DFT results

* Cd2OS (C222): hybrid DFT (HSE06) net magnetic moment 0.00 μB per atom
* GdBi3O4Cl4 (Pmm2): r2SCAN+rVV10 net magnetic moment 0.00 μB per atom
* Sc3Hg4C (R-3m): DFT (r2SCAN) net magnetic moment 0.00 μB per atom
* Y2CuGe2 (C2/m): DFT (r2SCAN) (remark: the magnetic order is undecided) net magnetic moment 0.12 μB per atom